Computed values

When monoclinic Pb$_6$Sn$_6$S$_8$TeSe$_3$ [Cm, no. 8] is calculated with DFT-LDA (remark: doubtful: it includes the strain energy of another functional's geometry), the mixing energy relative to Pb$_3$Sn$_3$S$_4$Se$_2$ and Pb$_3$Sn$_3$S$_4$Te$_2$ in the P3m1 structure is 3.285 meV atom⁻¹.